Simulation summary

| formula | space group | case | functional | remark | result |
|---|---|---|---|---|---|
| MgHgPb2P4 | I-4 | on the lattice of MgHgSn2P4 | PET-OMAD-S (machine-learned potential) | - | bulk modulus B0 69 GPa |
| RbZnAuTe2 | Cmme | +2.4% biaxial strain in the (010) plane, other dimensions held | vdW-DF | - | calculated band gap Eg 1.59 eV |
| orthorhombic carbon bisulfide | Cmce | ε_biax = -2.4% in the (001) plane | DFT (LDA) | doubtful: it relaxed to a cell whose proportions differ from the given one's by over 8% | median optical excitation energy 3.725 eV; average in-plane normal stress (+ tensile, − compressive) -0.267 GPa |
| Fe5Mn3 | I4/mmm | - | HSE12 | doubtful: it relaxed to a cell whose proportions differ from the given one's by over 8% | V/N 14.7 Å3/atom |
| rhombohedral Co₄Ag₃ | R-3m | -0.75% uniaxial deformation along [11-20] | DFT-PBEsol | - | V/N 13.2 Å3/atom |
| CdI2-type silicon(IV) sulfide | P-3m1 | - | HSE06+D3(BJ) | - | reflectance R at λ = 589 nm 20.97 %; refractive index n (λ = 589 nm) 2.690; 589 nm extinction coefficient 0.000; refractive index n (λ = 193 nm) 3.527; 193 nm extinction coefficient 1.423 |
| rhombohedral CuFe₃Ni₃ | R3m | - | SevenNet-0 (machine-learned potential) | without LO-TO splitting | highest Γ-point phonon frequency 279 cm^-1 |
| rhombohedral CsGeF₃ | R3c | - | DFT-PBEsol | - | formation energy from the elements -2.47 eV per atom |